crystal, symmetry, method, result
Fe2NiAl, P42/mmc, PBE, density 6.96 g/cm³; energy above competing phases 46 meV/atom; cohesive energy 4.78 eV/atom; states at Fermi level 0.73 per eV per atom
Rb2I3Br3, Pmc2_1, r2SCAN+rVV10, density 4.36 g/cm³; energy above competing phases 2 meV/atom; cohesive energy 2.36 eV/atom
KCo2(PO4)2, R-3, r²SCAN, density 3.45 g/cm³; energy above competing phases 15 meV/atom; cohesive energy 5.09 eV/atom
LiMgNi2H6, P4/mmm, r²SCAN, density 3.67 g/cm³; energy above competing phases -3 meV/atom; cohesive energy 2.92 eV/atom; states at Fermi level 0.14 per eV per atom
AgRhP2Se6, P-31c, r2SCAN+rVV10, density 5.37 g/cm³; energy above competing phases 34 meV/atom; cohesive energy 3.49 eV/atom
KNbN2, I-42d, PBE, density 3.54 g/cm³; cohesive energy 5.42 eV/atom
Fe2VO4, C2/m, r2SCAN+U, density 5.00 g/cm³; energy above competing phases 3 meV/atom
Rb2LiCeF6, Fm-3m, r2SCAN+U, density 4.33 g/cm³; energy above competing phases 63 meV/atom